DFT results

In4AlP3Sb2 (space group I-4m2)
functional: DFT-HSE06
calculated band gap: 0.91 eV

monoclinic V₂Pt₃Se₅Te₅ (space group #8), 2D sheet, 2L
functional: rVV10
density of states within about 0.2 eV of the Fermi level: 0.413 states/eV per atom
spin polarisation near the Fermi level: 43.06 %
largest spin moment on one atom: 1.102 μB

hexagonal LaPdHg(10-10) slab (space group #189), film 6.7 angstroms in thickness
functional: rev-vdW-DF2
remark: doubtful
density of states within about 0.2 eV of the Fermi level: 0.697 states/eV per atom

trigonal Al₃BN₂P₂ (space group #156)
functional: PET-MAD-S 1.6 (machine-learned potential)
energy of formation: -0.79 eV/atom

Mn3Ga2Al2 (space group C2/m), (100) surface, 4.0 Å film
functional: DFT-HSE06
calculated band gap: 0.00 eV

monoclinic K₄NiO₄ (space group #12)
functional: DFT-HSE06
calculated band gap: 1.49 eV

cubic La₂Sn₂O₇ (space group #227), Si substitutional on Sn (Si_Sn), 1 of 8 replaced
functional: DD-RSH-CAM
calculated widest gap near the Fermi level: 5.758 eV
calculated gap between filled and empty levels: 5.758 eV
observed: undoped La2Sn2O7 (cubic, Fd-3m): optical gap = 3.93 eV (hydrothermal powder, 13 nm crystallites, from absorption edge, UV-vis diffuse reflectance)

orthorhombic Cd₅ZnSe₅Te (space group #25), Ga substitutional on Cd (Ga_Cd) (site 5 of 5), 1 of 10 replaced
functional: DFT-PBEsol
remark: doubtful
net spin moment of the cell: 0.108 μB
largest spin moment on one atom: 0.023 μB

tetragonal ordered LaZn₂Sn₀.₅Ge₁.₅ (space group #115), neutral vacancy on the Zn sublattice (V_Zn) (site 3 of 3), 30-atom simulation cell
functional: DFT-r2SCAN
mean outward shift of the defect site's first shell of neighbours: -0.192 Å
largest shift of a host atom: 0.339 Å

tetragonal ZnSnBi₂ (space group #122), Sc substitutional on Sn (Sc_Sn), 1 of 8 replaced
functional: DFT-PBEsol
density of states within about 0.4 eV of the Fermi level: 0.230 states/eV per atom

trigonal Ti₅Co₇ (space group #164)
functional: DFT-PBEsol
remark: without LO-TO splitting
top optical phonon: 378 cm-1

monoclinic TiMo₂NbTe₇Se (space group #6)
functional: rev-vdW-DF2
volume: 25.3 Å³/atom